First-principles data

formula & symmetry & case & theory & remark & result \\
\hline
Ta$_{3}$Si$_{5}$C$_{8}$ & Pm & neutral Ta monovacancy (site 2 of 3), 32-atom cell & HSE06 & - & density of states N(E) averaged over approximately E$_{F}$ ± 0.4 eV 0.148 states/eV per atom \\
TiMo$_{2}$S$_{3}$Se$_{3}$ & Cm & Bi-on-S substitution (next to 1 Mo and 2 Ti), 1 in 9 & rVV10 & - & density of states N(E) averaged over approximately E$_{F}$ ± 0.4 eV 0.424 states/eV per atom \\
moissanite-6H (carborundum) & - & Sn-on-C substitution (site 3 of 3), 1 in 24 & PBEsol & doubtful: the cell, or its vacuum, may be too small for this result & substitution energy E$_{sub}$ 7.92 eV \\
Sc$_{6}$GeTe$_{5}$ & C2/m & (010) surface, 6.1 Å film & r2SCAN & - & mean distance to the closest neighbouring atom 2.750 Å; slab thickness between the outermost nuclei 4.357 Å; shortest interatomic distance d$_{min}$ 2.571 Å \\
titanium carbide Ti$_{8}$C$_{5}$ & R-3m & Pt-on-Ti substitution (3-fold site), 1 in 16 & r2SCAN+SOC & - & density of states N(E) averaged over approximately E$_{F}$ ± 0.4 eV 0.518 states/eV per atom \\
hafnium titanium carbide Hf$_{2}$Ti$_{6}$C$_{5}$ & Cm & Ta-on-Hf substitution (4-fold site), 1 in 4 & r2SCAN+SOC & - & density of states N(E) averaged over approximately E$_{F}$ ± 0.4 eV 0.442 states/eV per atom \\
MgZn6O7 & Imm2 & neutral Zn vacancy (site 1 of 3), 28-atom cell, from the pure elements & r2SCAN+D3(BJ)-ATM & - & formation energy E$_{f}$ 6.30 eV \\
Nb3IrPt2 & P4/mmm & (101) surface, 10.9 Å film & r2SCAN & - & density of states N(E) averaged over approximately E$_{F}$ ± 0.2 eV 0.860 states/eV per atom \\